CVMo [P2/m, monoclinic] by r2SCAN → N(E) within ~0.4 eV of E_F 0.496 states/eV per atom, maximum zone-centre phonon frequency ω_max of the modelled cell 736.7 cm-1, enthalpy of mixing ΔH_mix from the P-3m1 end members CV2 and CMo2 -23.50 meV atom⁻¹
lutetium monosilicide [Cmcm, orthorhombic], using the HfSi cell parameters by r2SCAN (remark: without LO-TO splitting) → ω_max(Γ) 432 cm-1
Y2SnTe4 [C2/m, monoclinic] by MACE-MPA-0 (machine-learned potential) → cell volume per atom 36.1 Å^3/atom
MgTi2Pt3 [P4/mmm] by PBEsol → C33 265.4 GPa, C44 104.9 GPa, Hill-averaged Poisson ratio 0.300, longitudinal sound speed in the polycrystalline material 4.729 km/s, transverse elastic wave velocity in the polycrystal 2.528 km/s, elastic Debye temperature θ_D 339.9 K